Computed values

Within PBE, the (11-20) surface of Cd3ZnSe2Te2 [P3m1] (6.7 Å film) is found to have a surface energy σ of 0.15 J/m^2.

Within PET-OMat-S (machine-learned potential), a (11-20) slab of Mo2Co2NiSi4 [P3m1] (7.5 Å slab) is found to have a surface energy σ of 1.81 J/m^2.

Within PBEsol, a (100) slab of Li2CrF6 [P4_2/mnm] (9.1 Å slab) is found to have a surface energy σ of 0.89 J/m^2.

Within PBE+D4, a (010) slab of BiSb3SeTe5 [Cm] (6.4 Å slab) (remark: doubtful: it includes the strain energy of another functional's geometry) is found to have a surface energy σ of 0.54 J/m^2.

A (11-20) slab of ZnSiN2 [P3m1] (9.1 Å slab) was studied in PET-OMat-S (machine-learned potential), where its surface energy σ equals 0.96 J/m^2.

Within r2SCAN, a (110) slab of HfW [Pm-3m] (11.6 Å slab) (remark: doubtful: it includes the strain energy of another functional's geometry) is found to have a surface energy σ of 2.27 J/m^2.

Within PBE, a (001) slab of B20 RuGe (4.9 Å slab) is found to have a surface energy σ of 1.28 J/m^2.

The (110) surface of orthorhombic tridymite (SiO2) [C2221] (4.3 Å film) was studied in WC, where its surface energy σ equals 0.72 J/m^2. In experiments on SiO2 (phase not stated), the mean surface energy is 0.307 J/m² (silica).

The (010) surface of Al2GeSiO7 [Cm] (11.8 Å film) was studied in PBEsol, where its surface energy σ equals 1.74 J/m^2.

Within PBE, a (010) slab of TaWN2 [Pmc2_1] (17.5 Å slab) is found to have a surface energy σ of 2.44 J/m^2.

Within PET-OMAD-S (machine-learned potential), the (11-20) surface of wurtzite InN [P63mc] (3.5 Å film) is found to have a surface energy σ of 1.22 J/m^2.

Within r2SCAN, a (010) slab of Ti3CrN4 [C2/m] (7.4 Å slab) (remark: doubtful: it includes the strain energy of another functional's geometry) is found to have a surface energy σ of 2.78 J/m^2.

The (100) surface of In2BAs3 [Imm2] (9.8 Å film) was studied in r2SCAN, where its surface energy σ equals 0.41 J/m^2.

Within revPBE, a (110) slab of RhNiAl2 [P4/mmm] (8.4 Å slab) (remark: doubtful: it includes the strain energy of another functional's geometry) is found to have a surface energy σ of 1.62 J/m^2.

A (010) slab of orthorhombic Mo2C (9.0 Å slab) was studied in PET-MAD-S 1.6 (machine-learned potential), where its surface energy σ equals 3.10 J/m^2.

A (010) slab of ordered WSi1.5Ge0.5 [Amm2] (9.1 Å slab) was studied in r2SCAN, where its surface energy σ equals 2.23 J/m^2.

Within PET-OMat-S (machine-learned potential), a (11-20) slab of In3NP2 [P3m1] (7.9 Å slab) is found to have a surface energy σ of 0.46 J/m^2.

A (11-20) slab of Al2NP [P3m1] (10.5 Å slab) was studied in PBEsol (remark: doubtful: it includes the strain energy of another functional's geometry), where its surface energy σ equals 0.30 J/m^2.

A (010) slab of GeSiN2O [Cc] (11.3 Å slab) was studied in PBE (remark: doubtful: it includes the strain energy of another functional's geometry), where its surface energy σ equals 1.75 J/m^2.

Within r2SCAN, the (11-20) surface of GaBN2 [P3m1] (5.7 Å film) is found to have a surface energy σ of 0.18 J/m^2.

The (010) surface of Ga [Cmce] (3.9 Å film) was studied in r2SCAN (remark: doubtful: it includes the strain energy of another functional's geometry), where its surface energy σ equals 0.72 J/m^2. As measured, Ga (Cmce) has a mean surface energy of 0.767 J/m² (283 to 293 K).

The (100) surface of CrFeAs [P4/nmm] (8.9 Å film) was studied in MACE-MPA-0 (machine-learned potential), where its surface energy σ equals 1.36 J/m^2.

A (11-20) slab of GaAlNAs [P3m1] (7.2 Å slab) was studied in PBE, where its surface energy σ equals 0.08 J/m^2.

A (001) slab of Ni3Bi4 [C2/m] (16.6 Å slab) was studied in SevenNet-l3i5 (machine-learned potential), where its surface energy σ equals 0.39 J/m^2.

Within LDA, a (11-20) slab of ordered Hg0.8Zn0.2Se0.2Te0.8 [R3m] (6.7 Å slab) (remark: doubtful: it includes the strain energy of another functional's geometry) is found to have a surface energy σ of 0.28 J/m^2.

A (001) slab of MoGeSi [Cmcm] (4.6 Å slab) was studied in SevenNet-0 (machine-learned potential), where its surface energy σ equals 0.94 J/m^2.

Within PW91, a (100) slab of CuAs2 [Pnnm] (11.9 Å slab) (remark: doubtful: it includes the strain energy of another functional's geometry) is found to have a surface energy σ of 0.92 J/m^2.

Within PET-OMat-S (machine-learned potential), a (010) slab of ordered Mg0.5Zn0.5O [Cm] (6.5 Å slab) is found to have a surface energy σ of 1.12 J/m^2.

A (100) slab of IrPdSi2 [Pmn2_1] (3.5 Å slab) was studied in LDA (remark: doubtful: it includes the strain energy of another functional's geometry), where its surface energy σ equals 1.91 J/m^2.

Within RPBE, a (001) slab of RuSbS [P2_1/c] (11.5 Å slab) (remark: doubtful: it includes the strain energy of another functional's geometry) is found to have a surface energy σ of 0.98 J/m^2.

A (100) slab of ZrSiS [P4/nmm] (5.3 Å slab) was studied in PBEsol (remark: doubtful: it includes the strain energy of another functional's geometry), where its surface energy σ equals 1.94 J/m^2.

Within SevenNet-l3i5 (machine-learned potential), a (100) slab of LaCu2Ge2 [I4/mmm] (6.4 Å slab) is found to have a surface energy σ of 1.13 J/m^2.